DFT results

crystal  space group  system  functional  result
monoclinic sodium nickel dioxide  P2/c, no. 13  at the lattice parameters of NaMnO2  GGA-PBEsol  mean nearest-neighbour distance 1.992 Å; mean distance between the nickel site and the 4 closest atoms 1.874 Å
tetragonal CdY2Cu2  P4/mbm, no. 127  at the lattice parameters of MgY2Cu2  r²SCAN  mean nearest-neighbour distance 2.789 Å; mean distance between the cadmium site and the 14 closest atoms 3.327 Å
orthorhombic Cs6O2ClBr  Cmmm, no. 65  at the lattice parameters of Rb6O2ClBr  GGA-PBEsol  mean nearest-neighbour distance 2.881 Å; mean distance between the cesium site and the 2 closest atoms 2.765 Å
rhombohedral lutetium orthoaluminate  R3m, no. 160  at the lattice parameters of BiAlO3  HSE  mean nearest-neighbour distance 1.944 Å; mean distance between the lutetium site and the 3 closest atoms 2.255 Å
monoclinic molybdenum(IV) bromide  C2/m, no. 12  +1.6% axial strain along [001] at fixed cross-section  r2SCAN+rVV10  mean nearest-neighbour distance 2.507 Å; smallest first-neighbour distance of bromine 2.460 Å; first-shell Br bond distance (max.) 2.654 Å
monoclinic Ca3TaO6  C2/m, no. 12  +4.5% (100) biaxial strain, out-of-plane dimension fixed  r²SCAN  mean nearest-neighbour distance 2.138 Å; smallest first-neighbour distance of calcium 2.418 Å; first-shell Ca bond distance (max.) 2.457 Å
tetragonal Mn3CoGa4  P4/mmm, no. 123  +2% (110) biaxial strain, out-of-plane dimension fixed  GGA-PBEsol  mean nearest-neighbour distance 2.573 Å; smallest first-neighbour distance of gallium 2.479 Å; first-shell Ga bond distance (max.) 2.750 Å
rhombohedral Ge4P5N3  R3, no. 146  at the lattice parameters of Sn4P5N3  r²SCAN  mean nearest-neighbour distance 1.845 Å; mean distance between the germanium site and the 6 closest atoms 2.577 Å
orthorhombic Y5AsSe4  Immm, no. 71  at the lattice parameters of Sc5AsSe4  r²SCAN  mean nearest-neighbour distance 2.722 Å; mean distance between the yttrium site and the 6 closest atoms 2.733 Å
rhombohedral W2RuCo3  R-3m, no. 166  at the lattice parameters of Nb2RuCo3  r²SCAN  mean nearest-neighbour distance 2.523 Å; mean distance between the tungsten site and the 16 closest atoms 2.857 Å
orthorhombic YInHf2O7  Imma, no. 74  at the lattice parameters of YInIr2O7  r²SCAN  mean nearest-neighbour distance 2.052 Å; mean distance between the hafnium site and the 6 closest atoms 2.018 Å
rhombohedral potassium metaniobate  -  sheared by +2.25% between the [11-20] and [1-100] axes  HSE  mean nearest-neighbour distance 2.041 Å; smallest first-neighbour distance of potassium 2.726 Å; first-shell K bond distance (max.) 2.948 Å
phenacite-type zinc orthogermanate  -  -3% axial strain along [0001] at fixed cross-section  HSE  mean nearest-neighbour distance 1.794 Å; smallest first-neighbour distance of zinc 1.923 Å; first-shell Zn bond distance (max.) 1.966 Å
Nb5WCo4  P4/mmm  +1.5% uniaxial strain along [001], other dimensions held  r²SCAN  mean nearest-neighbour distance 2.673 Å; smallest first-neighbour distance of tungsten 2.766 Å; first-shell W bond distance (max.) 3.202 Å
tetragonal Ti2InAl  P4/mmm, no. 123  +1.6% (100) biaxial strain, out-of-plane dimension fixed  r²SCAN  mean nearest-neighbour distance 2.851 Å; smallest first-neighbour distance of indium 2.895 Å; first-shell In bond distance (max.) 3.085 Å
rhombohedral Ti3PtS8  R-3m, no. 166  +4.5% (0001) biaxial strain, out-of-plane dimension fixed  HSE06+D3  mean nearest-neighbour distance 2.422 Å; smallest first-neighbour distance of sulfur 2.409 Å; first-shell S bond distance (max.) 2.450 Å
FeCo9Pd2  P3m1  on the lattice of FeCo9Ni2  GGA-PBEsol  mean nearest-neighbour distance 2.390 Å; mean distance between the palladium site and the 12 closest atoms 2.520 Å
Hf2CoSi2  C2/m  +3% biaxial strain in the (001) plane, other dimensions held  r²SCAN  mean nearest-neighbour distance 2.474 Å; smallest first-neighbour distance of hafnium 2.692 Å; first-shell Hf bond distance (max.) 3.468 Å
monoclinic B2SbAs  Cm, no. 8  +3% axial strain along [100] at fixed cross-section  HSE  mean nearest-neighbour distance 2.134 Å; smallest first-neighbour distance of arsenic 2.043 Å; first-shell As bond distance (max.) 2.219 Å
cubic Sr3IrO6  Fm-3m, no. 225  at the lattice parameters of Ba3IrO6  r²SCAN  mean nearest-neighbour distance 2.240 Å; Sr-site bond distance averaged over the first neighbor shell 2.991 Å
tetragonal HfFe6Ir  P4/mmm, no. 123  at the lattice parameters of VFe6Ir  GGA-PBEsol  mean nearest-neighbour distance 2.463 Å; mean distance between the hafnium site and the 8 closest atoms 2.496 Å
trigonal Hf3NbC2Si2  P3m1, no. 156  +4.5% axial strain along [1-100] at fixed cross-section  r²SCAN  mean nearest-neighbour distance 2.393 Å; smallest first-neighbour distance of silicon 2.718 Å; first-shell Si bond distance (max.) 2.830 Å
trigonal BaFeSeO6  P312, no. 149  at the lattice parameters of BaFeTeO6  r²SCAN  mean nearest-neighbour distance 1.949 Å; mean distance between the selenium site and the 6 closest atoms 1.840 Å
hexagonal tungsten(IV) telluride  P-6m2, no. 187  -1.5% (0001) biaxial strain, out-of-plane dimension fixed  r2SCAN+rVV10  mean nearest-neighbour distance 2.716 Å; smallest first-neighbour distance of tungsten 2.716 Å; first-shell W bond distance (max.) 2.718 Å